{"compound": "TaN", "space_group": "P6̄m2", "system": "(101̄0) cleavage through a layer of interstitial O, WC-type lattice, O density 2.95 nm⁻² or 1 in 4 primitive plane cells, charge-neutral cell, cut between atomic layers 1.70 Å apart, exposing N on one side and Ta on the other", "method": "PBEsol on rescaled r2SCAN geometries", "remark": "not checked against measurements; may be of another magnetic state", "change in work of separation per O solute atom vs. the undoped crystal, without surface relaxation [eV]": -2.56, "ideal cleavage strength (rigid separation, estimated at the opening where the r2SCAN stress peaks) [GPa]": 53.0, "relative change in peak traction compared with the pure crystal, estimated at the r2SCAN peak opening [%]": -15.9}